First-principles data

crystal & symmetry & system & method & volume [Å³/atom] \\
\hline
monoclinic C₂N₄Nb₅Ta & C2/m & -0.8% biaxial strain parallel to (010) & PET-OMAD-S (machine-learned potential) & 10.6 \\
tetragonal MgO₂Zn & P4̄m2 & +1% biaxial strain parallel to (001) & PET-MAD-S 1.6 (machine-learned potential) & 11.9 \\
orthorhombic Ge₂NiRu & Pmn2₁ & -3% biaxial strain parallel to (010) & DFT (PBEsol) & 13.6 \\
monoclinic GeN₂OSi & Cm & +2% biaxial strain parallel to (001) & DFT (PBEsol) & 13.3 \\
Ni2AuSn & P4/mmm & - & r2SCAN meta-GGA & 14.5 \\
monoclinic Cu₃Pd₇ & C2 & - & PET-OMat-S (machine-learned potential) & 14.4 \\
Y3Sc3FeSb2 & Amm2 & -1% uniaxial strain along [010] & r2SCAN meta-GGA & 24.3 \\
AlB2N2P & Imm2 & - & PET-OMAD-S (machine-learned potential) & 12.9 \\